DFT results

1. L12 NbIr₃, at a pressure of 7.5 GPa: PET-OMat-S (machine-learned potential) longitudinal sound speed in the polycrystalline material 5.735 km/s, speed of sound (shear waves, polycrystal) 3.329 km/s, Debye temperature (elastic) 447.9 K
2. SnSi₅C₆ (#8): DFT (PBE) longitudinal sound speed in the polycrystalline material 10.06 km/s, speed of sound (shear waves, polycrystal) 6.311 km/s, Debye temperature (elastic) 920.9 K
3. titanium nitride (TiN) (#225), constrained to the ZrN lattice: MACE-MPA-0 (machine-learned potential) longitudinal sound speed in the polycrystalline material 6.469 km/s, speed of sound (shear waves, polycrystal) 3.849 km/s, Debye temperature (elastic) 550.4 K [experiment: unstrained TiN (rock-salt (B1), Fm-3m): Debye temperature = 636 K]
4. mercury telluride (HgTe) (#216): DFT (PBE) longitudinal sound speed in the polycrystalline material 2.642 km/s, speed of sound (shear waves, polycrystal) 1.305 km/s, Debye temperature (elastic) 130.8 K [experiment: longitudinal speed of sound = 2.76 km/s (298 K), Debye temperature = 143 K (cubic)]
5. α-MnS (Fm-3m): SevenNet-l3i5 (machine-learned potential) (remark: not the ground state) longitudinal sound speed in the polycrystalline material 4.908 km/s, speed of sound (shear waves, polycrystal) 3.062 km/s, Debye temperature (elastic) 392.4 K [experiment: Debye temperature = 299 K (NaCl type, 298 K, diffraction, X-ray Debye-Waller factors)]
6. ordered Ge₀.₂Si₀.₈C (#160): GFN1-xTB (tight binding) longitudinal sound speed in the polycrystalline material 10.23 km/s, speed of sound (shear waves, polycrystal) 6.075 km/s, Debye temperature (elastic) 887.8 K
7. ordered Al₀.₂Ga₀.₈As (#82): DFT (PBEsol) longitudinal sound speed in the polycrystalline material 5.045 km/s, speed of sound (shear waves, polycrystal) 2.919 km/s, Debye temperature (elastic) 340.5 K
8. B1 lithium fluoride: PET-OMAD-S (machine-learned potential) longitudinal sound speed in the polycrystalline material 7.728 km/s, speed of sound (shear waves, polycrystal) 4.574 km/s, Debye temperature (elastic) 753.8 K [experiment: longitudinal speed of sound = 7.16 km/s, transverse speed of sound = 4.29 km/s (298 K), Debye temperature = 730 K]
9. InS (Fm-3m): PET-MAD-S 1.6 (machine-learned potential) longitudinal sound speed in the polycrystalline material 3.982 km/s, speed of sound (shear waves, polycrystal) 2.126 km/s, Debye temperature (elastic) 250.8 K
10. IrCuAl (F-43m): PET-OMat-S (machine-learned potential) longitudinal sound speed in the polycrystalline material 4.003 km/s, speed of sound (shear waves, polycrystal) 0.557 km/s, Debye temperature (elastic) 76.32 K
11. AuGa₂ (#225): PET-OMat-S (machine-learned potential) longitudinal sound speed in the polycrystalline material 3.365 km/s, speed of sound (shear waves, polycrystal) 1.397 km/s, Debye temperature (elastic) 173.8 K [experiment: Debye temperature = 192 K (CaF2 type, calorimetric, from 1.4-4.2 K heat capacity, low-temperature calorimetry)]
12. In₄Si₃O₁₂ (#220): MACE-MPA-0 (machine-learned potential) longitudinal sound speed in the polycrystalline material 4.879 km/s, speed of sound (shear waves, polycrystal) 2.610 km/s, Debye temperature (elastic) 369.1 K
13. Mo₄FeS₈ (#216): PET-OMat-S (machine-learned potential) longitudinal sound speed in the polycrystalline material 4.956 km/s, speed of sound (shear waves, polycrystal) 2.257 km/s, Debye temperature (elastic) 288.9 K
14. L12 MgAg₃: CHGNet 0.3.0 (machine-learned potential) longitudinal sound speed in the polycrystalline material 3.081 km/s, speed of sound (shear waves, polycrystal) 1.310 km/s, Debye temperature (elastic) 167.8 K
15. cubic CsGeI3 (Pm-3m): CHGNet 0.3.0 (machine-learned potential) longitudinal sound speed in the polycrystalline material 2.386 km/s, speed of sound (shear waves, polycrystal) 0.954 km/s, Debye temperature (elastic) 91.39 K
16. Zr3N4 (Fd-3m): PET-MAD-S 1.6+D3(BJ) (machine-learned potential) longitudinal sound speed in the polycrystalline material 7.754 km/s, speed of sound (shear waves, polycrystal) 4.082 km/s, Debye temperature (elastic) 571.6 K